Simulation summary

Task: estimate the DFT (r2SCAN) result for hexagonal B6 Fe1 V1 [P63/mmc].
Answer: shear modulus 162 GPa and Young's modulus 384 GPa